Simulation summary

We ran DFT (LDA) on silicon-doped Hf0.75Zr0.25O2, monoclinic P21/c polymorph, 6.25% cation-site doping (stress-free, one quasi-random Hf23Zr7Si2O64 cell) and found that its mean static permittivity (at fixed strain) is 17.7, its lowest principal static permittivity (at fixed strain) is 15.4, its middle principal static permittivity (at fixed strain) is 18.0 and its highest principal static permittivity (at fixed strain) is 19.9. We ran PBE0-D3(BJ)/SMD//B3LYP-D4 on the aqueous cleavage of the Si-N bond of Si(OH)3-NHSiH3 (a cluster model of silicon nitride) by HF2⁻ (no further explicit waters, etchant at 1 mol/L, associative path) (remark: this method missed its lab check; the change with temperature is unreliable; with so few waters the barrier may be far off; ωB97M-V's Si-N barriers are far below those from measured etch rates) and found that its log10 of the Eyring rate per bond in s⁻¹ (80 °C, 1 mol/L of etchant) is 5.5. When the protonolysis reaction HfI4(g) + HCOOH(g) → Hf(HCOO)I3(g) + HI(g) is calculated with ωB97X-D3(BJ), the Hf-I distance (reacting bond in the first reactant) is 2.64 Å, the Hf-I Mayer bond order (reacting bond in the first reactant) is 1.26, the Hirshfeld charge on the Hf in the first reactant is 0.39 e, the H-O distance (reacting bond in the second reactant) is 0.97 Å and the H-O Mayer bond order (reacting bond in the second reactant) is 0.95. We ran r2SCAN+rVV10 on the reaction Hf-N + HCl → Hf-Cl + H-N of one molecule with one Hf-N bond in amorphous phase of Hf2Si2O5N2 (at one 2.55 Å bond picked as typical, with the attacked Hf bonded to 3 N and 3 O, and the leaving N to 2 Si and 2 Hf at angles of 94°, 97° and 132° to the bond, in the product) (remark: a learned potential made the glass; other bonds change too; the molecule falls apart with no barrier; the attacked bond doesn't fully break) and found that its distance from the attacked Hf to the leaving N is 3.00 Å, its distance from the attacked Hf to the molecule's Cl is 2.69 Å, its distance from the molecule's Cl to the transferred H is 2.71 Å and its distance from the leaving N to the transferred H is 1.03 Å. We ran DFT-r2SCAN on an In atom (bonded to 6 O; 3.19 Å from the defect) at interstitial H (charge +1; as a hydroxyl; nearest metals Zn at 2.5 Å, Zn at 2.5 Å, Zn at 2.6 Å, In at 2.7 Å and In at 3.2 Å) in amorphous multicomponent oxide with In, Ga and Zn cations in a mole ratio of 2:1:3 (remark: not checked against measurements; a learned potential made the glass; includes a lasting rearrangement of the glass; without the cell's charged background, about 0.2 eV higher per unit of positive charge; with the core hole its sign may differ) and found that its initial-state In 1s binding-energy shift (relative to its element's mean in the defect-free film) is 0.31 eV and its initial-state In 1s binding-energy shift (relative to the same atom without the defect) is 0.23 eV. We ran DFT-r2SCAN on an In atom (bonded to 6 O; 3.89 Å from the defect) at an O vacancy with one H 2.8 Å away (charge -1; as H on metal; the missing O was bonded to 3 In and 1 Ga; the metals nearest to the vacant site are Ga at 1.4 Å, In at 2.0 Å, In at 2.5 Å, In at 3.6 Å and Ga at 3.9 Å) in amorphous In-Ga-Zn oxide (In:Ga:Zn = 3:1:1) (remark: not checked against measurements; a learned potential made the glass; metals trap two of the electrons, and in HSE06 such forms are almost never as stable as charge +1; without the cell's charged background, about 0.2 eV higher per unit of positive charge; with the core hole its sign may differ) and found that its initial-state In 1s binding-energy shift (relative to its element's mean in the defect-free film) is -0.04 eV and its initial-state In 1s binding-energy shift (relative to the same atom without the defect) is -0.29 eV. We ran DFT-r2SCAN on an O atom (neighbours Ga at 1.85 Å (which has 4 O), Zn at 2.01 Å (4 O), Zn at 2.07 Å (5 O); 3.06 Å from the defect) at an O vacancy holding one H (charge 0; as H on metal; the missing O was bonded to 1 In, 1 Ga and 1 Zn; nearest metals Zn at 2.3 Å, Ga at 2.4 Å, In at 2.6 Å, Ga at 2.9 Å and Zn at 3.1 Å) in amorphous In-Ga-Zn oxide (In:Ga:Zn = 1:4:1) (remark: a learned potential made the glass; this form is never the stable one in HSE06) and found that its net s spin on the atom (in its PAW sphere) is 0.011 electrons and its net p spin on the atom (in its PAW sphere) is 0.101 electrons. We ran DFT-r2SCAN on a Zn atom (bonded to 4 O; 3.45 Å from the defect) at an O vacancy holding two H (charge 0; as two H on metals; the missing O was bonded to 1 In, 1 Ga and 1 Zn; nearest metals Ga at 1.7 Å, Zn at 2.0 Å, In at 2.6 Å, Zn at 3.0 Å and In at 3.6 Å) in amorphous InGaZnO4 with a low mass density of 5.24 g cm⁻³ (remark: such values missed their lab check; a learned potential made the glass; includes a lasting rearrangement of the glass) and found that its quadrupole coupling C_Q of ⁶⁷Zn is 28.7 MHz and its field-gradient asymmetry η is 0.70. When the ligand transfer F* + Al(C2H5)3 → C2H5* + AlF(C2H5)2, which hands C2H5 to a top Al atom (originally bonded to 3 O and 3 F) on fluorinated alpha-Al2O3(0001), 15.3 F/nm² (1.37 nm² cell) is calculated with HSE06-D3(BJ)//r2SCAN+rVV10 (remark: not checked against measurements), the adsorption energy before reaction (negative if bound) is -0.69 eV and the reaction energy (from the separated reactants to the separated products, in the surface's lowest form found) is 0.91 eV. We ran DFT-r2SCAN on an isolated [010] nanowire with a diameter of 0.47 nm, made of PdSi (Pnma, #62) (4 atoms per repeat, as Pd2Si2) (remark: not checked against measurements) and found that its excess energy over the bulk crystal (0 K) is 1.363 eV/atom and its excess energy per nominal surface area (0 K) is 1.73 J/m². When the reaction N-H* + SiMe2Cl2 → N-SiMe2Cl* + HCl (first ligand exchange) on β-Si3N4(0001) with 6.0 NH2 and 6.0 NH per nm² (1.50 nm² cell) is calculated with r2SCAN+rVV10 (remark: not checked against measurements), the adsorption energy before reaction (negative if bound) is -0.46 eV. We ran harmonic transition-state theory on r2SCAN+rVV10//rev-vdW-DF2 on the reaction Ru(chd)(CO)* → Ru(chd)* + CO* on Ru/Si-terminated CsCl-type RuSi(110) precovered with 14.4 Si per nm² (0.97 nm² cell, chd: 1,3-cyclohexadiene) (remark: the same calculation in rev-vdW-DF2 missed its lab check on clean surfaces' barriers; the surface itself rearranges; an adsorbed state may be short-lived; the saddle has no imaginary mode on a rigid slab) and found that its log10 of the backward rate constant in s⁻¹ (300 °C, per site at unit coverages) is 4.9. We ran DFT-r2SCAN on an O atom (bonded to 2 In and 2 Ga; 2.75 Å from the defect) at an O vacancy holding one H (charge +1; as H on metal; the missing O was bonded to 2 In and 1 Ga; nearest metals Ga at 1.7 Å, In at 2.4 Å, In at 2.6 Å, In at 3.3 Å and In at 3.6 Å) in amorphous multicomponent oxide with In, Ga and Zn cations in a mole ratio of 4:1:1 (remark: not checked against measurements; a learned potential made the glass; without the cell's charged background, about 0.2 eV higher per unit of positive charge; with the core hole its sign may differ) and found that its initial-state O 1s binding-energy shift (relative to its element's mean in the defect-free film) is 0.42 eV and its initial-state O 1s binding-energy shift (relative to the same atom without the defect) is 0.02 eV. When SiH3Cl* on Cl-precovered Ni-terminated δ-Ni2Si(100) (cell axes ordered b < a < c, 5.7 Cl per nm²) (1.05 nm² cell) is calculated with r2SCAN+rVV10//rev-vdW-DF2 (remark: the same calculation in rev-vdW-DF2 missed its lab check on clean surfaces; the layer rearranges into a higher form than its reference, and a lower one may exist; it may split as it lands), the change in adsorption energy from the clean surface (positive if weaker) is 0.38 eV. When non-polar orthorhombic (Pbcn) HfO2 with Y on 6.25% of the cation sites and compensating vacancies on 1.56% of the O sites (clamped to the polar phase's (001) plane at -2% biaxial strain, in its own lowest orientation, one quasi-random Hf30Y2O63 cell) is calculated with DFT-r2SCAN (remark: not checked against measurements), the shortest edge of the pseudocubic cell is 4.945 Å, the middle edge of the pseudocubic cell is 5.156 Å and the longest edge of the pseudocubic cell is 5.736 Å. When a Ga atom (bonded to 4 O at 1.81 to 1.87 Å; 3.4 Å from the defect's centre; 0.2 Å into the amorphous In3GaZn2O8 from the interface) at an O vacancy with added NH (charge +3; spin moment 1 μB; 1.0 Å into the amorphous In3GaZn2O8 from the interface) in a stack of a-Al2O3-coated a-In3GaZn2O8 is calculated with PBEsol ΔSCF on HSE06 geometries (remark: atoms' shifts narrowly missed their lab check; one small model of the interface; the mean of any spin-split line; includes a wider rearrangement of the stack; atoms move off their sites), the core-level Ga 2p binding-energy shift (relative to the mean line inside the amorphous In3GaZn2O8 without the defect) is 0.56 eV.